Cu2O(100) representing native copper oxide (bridging OH density 5.6 nm⁻²) versus a-SiO2 (OH density 4.1 nm⁻²), initial uptake of tricarbonyl(trimethylenemethane)ruthenium after the inhibitor ethanol (100 Pa; a full layer wherever it stays), at 10 Pa precursor by transition-state theory on HSE06-D3(BJ)//r2SCAN+rVV10 (no better than guessing on published processes) (remark: r2SCAN+rVV10 missed its lab check on sticking probabilities; first steps on ideal surfaces, not a film's selectivity; one patch of a glass that a learned potential made; the limits are for a further step that takes 1 s or no time; the reference surface relaxed to a lower form; the slab has a lower form; this approach missed its lab check on selectivity; uptake on oxidised Cu may be too low) -> lower-bound log₁₀ uptake-rate ratio, oxidised Cu/SiO2, at 250 °C -37.5, lower-bound log₁₀ uptake-rate ratio, oxidised Cu/SiO2, at 350 °C -31.3, upper limit of the base-10 logarithm of the uptake rate on oxidised copper relative to SiO2 at 250 °C -35.2, upper limit of the base-10 logarithm of the uptake rate on oxidised copper relative to SiO2 at 350 °C -27.4